DFT results

With EAM (force field), we obtain for TiAlMo$_{12}$ (P2/m) (under 3 GPa) a mean atomic volume of 15.7 Å^3/atom.